Calculated properties

Task: estimate the r²SCAN+rVV10 result for Mg3[BPO4(OH)3]2·6H2O in P-1.
Answer: single-crystal elastic constant C24 -1.3 GPa, single-crystal elastic constant C25 0.1 GPa, single-crystal elastic constant C26 1.0 GPa, single-crystal elastic constant C34 10.0 GPa, single-crystal elastic constant C35 12.7 GPa and single-crystal elastic constant C36 4.9 GPa

Q: What does r²SCAN give for K3Gd(PO4)2 in P2_1/m, No. 11?
A: The single-crystal elastic constant C11 is 93.5 GPa, the single-crystal elastic constant C12 is 25.0 GPa, the single-crystal elastic constant C13 is 33.4 GPa, the single-crystal elastic constant C22 is 114 GPa, the single-crystal elastic constant C23 is 40.1 GPa and the single-crystal elastic constant C33 is 147 GPa.

Q: What does r²SCAN give for Sr3ScTi2O9 in P-3m1, No. 164?
A: The single-crystal elastic constant C11 is 292 GPa, the single-crystal elastic constant C12 is 96.7 GPa, the single-crystal elastic constant C13 is 104 GPa, the single-crystal elastic constant C33 is 278 GPa, the single-crystal elastic constant C44 is 105 GPa and the single-crystal elastic constant C14 is -11.5 GPa.

Task: estimate the r²SCAN result for Ba2Ag2Al in C2/c.
Answer: single-crystal elastic constant C44 10.1 GPa, single-crystal elastic constant C55 17.6 GPa, single-crystal elastic constant C66 11.6 GPa, single-crystal elastic constant C15 -3.9 GPa, single-crystal elastic constant C25 0.4 GPa and single-crystal elastic constant C35 -4.1 GPa

Task: estimate the r²SCAN result for Sc4InBiN2 in P-6m2, No. 187.
Answer: single-crystal elastic constant C11 208 GPa, single-crystal elastic constant C12 71.2 GPa, single-crystal elastic constant C13 52.8 GPa, single-crystal elastic constant C33 201 GPa and single-crystal elastic constant C44 54.8 GPa

Q: What does r²SCAN give for orthorhombic perovskite BaPbO3?
A: The single-crystal elastic constant C11 is 204 GPa, the single-crystal elastic constant C12 is 64.2 GPa, the single-crystal elastic constant C13 is 80.1 GPa, the single-crystal elastic constant C22 is 200 GPa, the single-crystal elastic constant C23 is 79.5 GPa and the single-crystal elastic constant C33 is 213 GPa.

Task: estimate the r²SCAN result for Mg2Ni2In3 in C2/m.
Answer: single-crystal elastic constant C11 118 GPa, single-crystal elastic constant C12 50.5 GPa, single-crystal elastic constant C13 49.8 GPa, single-crystal elastic constant C22 121 GPa, single-crystal elastic constant C23 68.8 GPa and single-crystal elastic constant C33 140 GPa

Task: estimate the r²SCAN result for Ba4GaNb3O12 in Im-3m.
Answer: single-crystal elastic constant C11 280 GPa, single-crystal elastic constant C12 122 GPa and single-crystal elastic constant C44 98.7 GPa

Q: What does r²SCAN+rVV10 give for C10H2F4 in P2_1/c, No. 14?
A: The single-crystal elastic constant C46 is 1.7 GPa.

Task: estimate the r²SCAN result for Ca3Pt2P4 in C2/m, No. 12.
Answer: single-crystal elastic constant C44 52.4 GPa, single-crystal elastic constant C55 71.0 GPa, single-crystal elastic constant C66 44.9 GPa, single-crystal elastic constant C15 -21.5 GPa, single-crystal elastic constant C25 -25.7 GPa and single-crystal elastic constant C35 -33.0 GPa

Q: What does r²SCAN give for Mg2CuZn in Cmcm?
A: The single-crystal elastic constant C11 is 127 GPa, the single-crystal elastic constant C12 is 37.3 GPa, the single-crystal elastic constant C13 is 29.3 GPa, the single-crystal elastic constant C22 is 140 GPa, the single-crystal elastic constant C23 is 28.5 GPa and the single-crystal elastic constant C33 is 153 GPa.

Q: What does r²SCAN give for La2Ag3AuZn4 in P-4m2 (remark: elastically unstable)?
A: The single-crystal elastic constant C11 is 94.7 GPa, the single-crystal elastic constant C12 is 64.8 GPa, the single-crystal elastic constant C13 is 75.8 GPa, the single-crystal elastic constant C33 is 87.1 GPa, the single-crystal elastic constant C44 is 2.9 GPa and the single-crystal elastic constant C66 is -9.0 GPa.

Q: What does r²SCAN+rVV10 give for C16H10AuN6NaS6 in P21/c?
A: The single-crystal elastic constant C44 is 4.7 GPa, the single-crystal elastic constant C55 is 5.2 GPa, the single-crystal elastic constant C66 is 6.4 GPa, the single-crystal elastic constant C15 is -9.1 GPa, the single-crystal elastic constant C25 is -0.4 GPa and the single-crystal elastic constant C35 is -1.9 GPa.

Q: What does r²SCAN give for SrSn in Cmcm, No. 63?
A: The single-crystal elastic constant C44 is 21.1 GPa, the single-crystal elastic constant C55 is 34.4 GPa and the single-crystal elastic constant C66 is 17.0 GPa.

Q: What does r²SCAN give for M6C-type W3Fe3C?
A: The single-crystal elastic constant C11 is 460 GPa, the single-crystal elastic constant C12 is 151 GPa and the single-crystal elastic constant C44 is 119 GPa.

Task: estimate the r²SCAN result for La2Ti3O9 in P2_1, No. 4.
Answer: single-crystal elastic constant C11 94.9 GPa, single-crystal elastic constant C12 47.6 GPa, single-crystal elastic constant C13 71.6 GPa, single-crystal elastic constant C22 161 GPa, single-crystal elastic constant C23 56.4 GPa and single-crystal elastic constant C33 204 GPa